bare θ-TaN(0001), ending in Ta, surface Ta atom (bonded to 3 N, and to Mo of the adsorbate; level with the adsorbate-free surface's top heavy atom) beside reacted MoCl5 (split into Cl2Mo (on Ta) and 3 × Cl (on Ta)), coverage 1.12 per nm² / r2SCAN ΔSCF on r2SCAN+rVV10 geometries (remark: its lab check passed, but had no case like this; the surface is metastable, as it has a lower form; other products may be lower) / ΔBE(Ta 4f7/2) vs. the substrate peak -1.27 eV / initial-state contribution to the Ta 4f7/2 core-level shift relative to the substrate peak -0.96 eV / ΔBE_final(Ta 4f7/2) vs. substrate peak -0.31 eV